First-principles data

tetragonal PtCo$_{2}$W (I$\bar{4}$m2, No. 119), neutral cobalt-site vacancy (V$_{\mathrm{Co}}$) (site 2 of 2), 36-atom host supercell / BEEF-vdW / density of states within about 0.4 eV of the Fermi level: 0.978 states/eV per atom / spin polarisation near the Fermi level: -33.72 % / net spin moment of the cell: 13.1 μB / largest spin moment on one atom: 1.164 μB